Computed values

CsCl-type NiMn, lead on the nickel site (Pb_Ni), 1-in-16 replacement
functional: r²SCAN
remark: doubtful
net spin moment of the cell: 75.75 μB

orthorhombic Cu2ZnGeS4, chlorine on the sulfur site (Cl_S) (site 1 of 3), 1-in-16 replacement
functional: SOGGA11
net spin moment of the cell: 0.926 μB
largest spin moment on one atom: 0.166 μB

monoclinic Au2 Mg1 O4 [C2/c], neutral antisite magnesium on the gold sublattice (Mg_Au), supercell of 28 atoms
functional: optPBE-vdW
remark: doubtful: the moment doesn't fit the electron count, so bands are partly filled on this k-mesh
net spin moment of the cell: 0.780 μB
largest spin moment on one atom: 0.080 μB

monoclinic ordered CdS0.6Te0.4 [Cm], arsenic on the sulfur site (As_S) (site 2 of 3), 1-in-9 replacement
functional: WC
remark: doubtful
net spin moment of the cell: 0.232 μB
largest spin moment on one atom: 0.034 μB

beta-GaSe, titanium on the gallium site (Ti_Ga), 1-in-16 replacement
functional: LDA
net spin moment of the cell: 1 μB
largest spin moment on one atom: 0.620 μB

tetragonal In2 S2 Se1 [I41md], phosphorus on the sulfur site (P_S), 1-in-16 replacement
functional: r²SCAN
net spin moment of the cell: 1 μB
largest spin moment on one atom: 0.462 μB

orthorhombic Ga1 In5 P5 Sb1 [Pmm2], neutral phosphorus vacancy (V_P) (site 4 of 5), supercell of 24 atoms
functional: GGA-PBEsol
remark: doubtful
net spin moment of the cell: 0.442 μB
largest spin moment on one atom: 0.042 μB

Ba2FeNbO6 [Fm-3m], N substituting for O, 1 in 24
functional: vdW-DF2
remark: not the ground state
net spin moment of the cell: 19 μB
largest spin moment on one atom: 3.937 μB